{"compound": "Mg7SiN6", "space_group": "Ibam", "system": "(112) facet", "method": "DFT (r2SCAN)", "ionisation energy [eV]": 3.49}
{"compound": "Zr5Os", "space_group": "C2/m", "system": "(100) facet", "method": "DFT (r2SCAN)", "surface energy σ [J m⁻²]": 1.55}
{"compound": "Y2HgO4", "space_group": "C2/m", "method": "DFT (r2SCAN)", "lattice thermal conductivity along the most conductive direction at room temperature (BTE, r2SCAN) [W/(m·K)]": 5.40}
{"compound": "HfTa3C4", "space_group": "Cmmm", "method": "DFT (r2SCAN)", "ΔEf [eV per atom]": -0.81}
{"compound": "MnCu4In", "space_group": "P63mc", "system": "(10-11) surface", "method": "DFT (r2SCAN)", "surface energy σ [J m⁻²]": 1.53}
{"compound": "In2GeS4", "space_group": "C2/m", "method": "TASK", "calculated offset of the lowest direct gap above the band gap from the TASK meta-GGA [eV]": 0.55}
{"compound": "LiCaPd", "space_group": "Pnma", "system": "compare: mixture", "method": "BEEF-vdW against the same mixture relaxed again", "BEEF-vdW energy relative to the mixture of competing phases [meV per atom]": -6}
{"compound": "Mg4NiIn", "space_group": "Immm", "system": "(013) facet, non-spin-polarized", "method": "DFT (r2SCAN)", "surface energy σ [J m⁻²]": 0.85}